Calculated properties

Task: estimate the ωB97X-D3(BJ) result for the reactant complex of the gas-phase protolysis MoOF4 + HN(CH3)2 → MoO(N(CH3)2)F3 + HF (S = 0).
Answer: entropy relative to the separated reactants at 298 K and 1 bar -168.1 J/(mol K) and sum of Hirshfeld atomic charges Σq over the fragment from reactant 1 -0.18 e

Q: What does ωB97X-D3(BJ) give for the product complex of the gas-phase ligand exchange SiH(N(CH3)2)3 + AlH3 → SiH2(N(CH3)2)2 + AlH2(N(CH3)2) (S = 0)?
A: The entropy relative to the separated reactants at 298 K and 1 bar is -179.0 J/(mol K), the d(N–Al) of the additional bond between the reactants is 1.97 Å, the bond order (Mayer) of the additional N···Al bonding interaction between the reactants is 0.59 and the sum of Hirshfeld atomic charges Σq over the fragment from reactant 1 is 0.10 e.